crystal & symmetry & case & experiment & functional & bulk elastic modulus [GPa] \\
\hline
CuCNSe & R3m & - & - & PET-OMAD-S (machine-learned potential) & 46 \\
Y2Co3RuSi2Ge2 & Pm & 2 + 2 superlattice & - & PET-OMat-S (machine-learned potential) & 133 \\
B4 magnesium oxide & - & - & MgO (periclase, Fm-3m): bulk modulus 160 GPa (single crystal, 298 K, adiabatic) & PET-OMat-S+D3(BJ) (machine-learned potential) & 114 \\
KRbCu2C4 & P4/mmm & 1 + 1 superlattice & - & PET-MAD-S 1.6+D3(BJ) (machine-learned potential) & 34 \\